| Formula | Case | Method | Remark | Result |
|---|---|---|---|---|
| a-Ga₂O₃ | O atom (bonded to 3 Ga at 1.85 to 2.00 Å) (the higher in coupling of 2 such), defect-free, melt-quenched sample 5 | r²SCAN | such values missed their lab check; a learned potential made the glass | quadrupole coupling C_Q of ¹⁷O 6.26 MHz; field-gradient asymmetry η 0.14 |
| a-In–Ga–Zn–O with cation ratio In:Ga:Zn = 1:4:1 | Ga atom (neighbours O at 1.81, 1.85 and 1.86 Å; H at 1.62 Å; nearest metal Ga at 2.95 Å; 1.62 Å from the defect) at an O vacancy holding two H (charge 0; as two H on metals; the missing O was bonded to 3 Ga and 1 Zn; nearest metals Ga at 1.7 Å, Ga at 2.0 Å, Ga at 2.4 Å, Zn at 2.7 Å and Ga at 3.5 Å) | LAK ΔSCF on r2SCAN geometries | not checked against measurements; a learned potential made the glass | core-level Ga 2p binding-energy shift (relative to its element's mean in the defect-free film) -0.05 eV |
| otherwise Cl-covered Ge(001)-2×1 | reaction Ge2H6(g) → Ge2H5* + H* (dissociative adsorption) at the two atoms of one dimer (bare Ge and bare Ge), 2.56 nm² cell | r2SCAN+rVV10 | - | length of the new Ge-Ge bond in the product 2.44 Å; length of the new H-Ge bond in the product 1.53 Å |
| bare Al(111) | band of the umbrella of CH3 bonded to Si (3 modes per cell) at the reacting site before the step SiMe3* → SiMe2* + Me* (earlier: SiMe3(NMe2) dissociates at its bond to NMe2), 1.1 nm² cell | GGA-PBEsol | such values missed their lab check in r2SCAN+rVV10 | harmonic wavenumber (intensity-weighted mean) 1190 cm-1 |